{"formula": "La2Pd2PBiO2", "sg": "P4mm, No. 99", "xc": "PBEsol+DMFT", "largest persistent d-electron local moment in the paramagnet [Bohr magnetons]": 0.029, "largest instantaneous d-shell moment m_inst [Bohr magnetons]": 0.760, "effective mass enhancement": 1.018}
{"formula": "RhCo5", "sg": "P4/mmm, No. 123", "case": "at the lattice parameters of RhCu5", "xc": "PBEsol+DMFT", "largest persistent d-electron local moment in the paramagnet [Bohr magnetons]": 1.057, "largest instantaneous d-shell moment m_inst [Bohr magnetons]": 1.723, "effective mass enhancement": 2.841}
{"formula": "TiPt4Al", "sg": "Cmmm", "case": "+2% biaxial strain in the (001) plane", "xc": "PBEsol+DMFT", "largest persistent d-electron local moment in the paramagnet [Bohr magnetons]": 0.090, "largest instantaneous d-shell moment m_inst [Bohr magnetons]": 1.531, "effective mass enhancement": 1.044}
{"formula": "Ti2C", "sg": "P42/mnm, No. 136", "xc": "PBEsol+DMFT", "largest persistent d-electron local moment in the paramagnet [Bohr magnetons]": 0.088, "largest instantaneous d-shell moment m_inst [Bohr magnetons]": 1.575, "effective mass enhancement": 1.140}